First-principles data

Crystal, Space group, Functional, Result
EuGa₂Al₂, I4/mmm, DFT (r2SCAN), unscreened plasma energy of free electrons 3.88 eV; least unscreened plasma energy over polarisations 3.10 eV; lowest plasmon 13.87 eV; sunlight absorbed by an opaque piece 42 %; daylight through a 10 nm film 17 %; width of hyperbolic range 0.00 eV
Sc4Ni3Ir, Pmmm, DFT (r2SCAN), unscreened plasma energy of free electrons 5.50 eV; least unscreened plasma energy over polarisations 5.07 eV; lowest plasmon 13.19 eV; plasmonic quality −ε1/ε2 at 633 nm 0.29; sunlight absorbed by an opaque piece 41 %; daylight through a 10 nm film 48 %
SrCu₂Zn₉, I4₁/amd, DFT (r2SCAN), unscreened plasma energy of free electrons 4.29 eV; least unscreened plasma energy over polarisations 3.27 eV; lowest plasmon 11.93 eV; plasmonic quality −ε1/ε2 at 633 nm 0.41; sunlight absorbed by an opaque piece 30 %; daylight through a 10 nm film 15 %
Sr₂AgZn₃Ge₄, P-4m2, DFT (r2SCAN), unscreened plasma energy of free electrons 4.16 eV; least unscreened plasma energy over polarisations 3.05 eV; lowest plasmon 13.44 eV; sunlight absorbed by an opaque piece 42 %; daylight through a 10 nm film 28 %; width of hyperbolic range 0.31 eV
TiPd₂Pt₃, Cmmm, DFT (r2SCAN), unscreened plasma energy of free electrons 4.86 eV; least unscreened plasma energy over polarisations 4.39 eV; lowest plasmon 21.84 eV; sunlight absorbed by an opaque piece 34 %; daylight through a 10 nm film 11 %; width of hyperbolic range 0.00 eV
Sr2Ag12Al5, R-3m, DFT (r2SCAN), unscreened plasma energy of free electrons 4.08 eV; least unscreened plasma energy over polarisations 3.95 eV; lowest plasmon 8.58 eV; plasmonic quality −ε1/ε2 at 633 nm 1.3; sunlight absorbed by an opaque piece 26 %; daylight through a 10 nm film 32 %
Ti₃CuAl₂C, Fd-3m, DFT (r2SCAN), unscreened plasma energy of free electrons 1.39 eV; lowest plasmon 17.67 eV; sunlight absorbed by an opaque piece 46 %; daylight through a 10 nm film 24 %; mean interband ε2 from 800 to 2500 nm 36
Ba₂InAl₇, P-4m2, DFT (r2SCAN), unscreened plasma energy of free electrons 3.83 eV; least unscreened plasma energy over polarisations 1.87 eV; lowest plasmon 11.65 eV; sunlight absorbed by an opaque piece 40 %; daylight through a 10 nm film 13 %; width of hyperbolic range 0.09 eV
safflorite (CoAs₂), Pnnm, DFT (r2SCAN), unscreened plasma energy of free electrons 3.15 eV; least unscreened plasma energy over polarisations 2.20 eV; lowest plasmon 0.92 eV; width of clear window above plasmon 0.04 eV; sunlight absorbed by an opaque piece 53 %; daylight through a 10 nm film 22 %
Sr₂AuGe₂Si, Fmmm, DFT (r2SCAN), unscreened plasma energy of free electrons 1.79 eV; least unscreened plasma energy over polarisations 1.41 eV; lowest plasmon 12.93 eV; sunlight absorbed by an opaque piece 57 %; daylight through a 10 nm film 25 %; width of hyperbolic range 0.00 eV
Y₄SiCBi, Cmcm, DFT (r2SCAN), unscreened plasma energy of free electrons 2.43 eV; least unscreened plasma energy over polarisations 2.37 eV; lowest plasmon 14.18 eV; sunlight absorbed by an opaque piece 58 %; daylight through a 10 nm film 33 %; width of hyperbolic range 0.00 eV
Mg₂Pd₃Pt₄, C2/m, DFT (r2SCAN), unscreened plasma energy of free electrons 3.41 eV; least unscreened plasma energy over polarisations 3.05 eV; plasmonic quality −ε1/ε2 at 633 nm 0.39; sunlight absorbed by an opaque piece 34 %; daylight through a 10 nm film 18 %; width of hyperbolic range 0.00 eV
IrPtGe2, Pmc21, DFT (r2SCAN), unscreened plasma energy of free electrons 3.81 eV; least unscreened plasma energy over polarisations 2.81 eV; sunlight absorbed by an opaque piece 51 %; daylight through a 10 nm film 23 %; mean interband ε2 from 800 to 2500 nm 14
HI2, C2/m, r²SCAN+rVV10, unscreened plasma energy of free electrons 2.06 eV; least unscreened plasma energy over polarisations 0.11 eV; lowest plasmon 2.26 eV; width of clear window above plasmon 0.00 eV; sunlight absorbed by an opaque piece 72 %; daylight through a 10 nm film 90 %
La₄Bi₂PS, Imma, r²SCAN+rVV10, unscreened plasma energy of free electrons 2.59 eV; lowest plasmon 10.37 eV; sunlight absorbed by an opaque piece 65 %; daylight through a 10 nm film 46 %; width of hyperbolic range 0.00 eV; mean interband ε2 from 800 to 2500 nm 5.5
antiperovskite Sc3InB, Pm-3m, DFT (r2SCAN), unscreened plasma energy of free electrons 2.76 eV; lowest plasmon 7.67 eV; sunlight absorbed by an opaque piece 51 %; daylight through a 10 nm film 28 %; mean interband ε2 from 800 to 2500 nm 23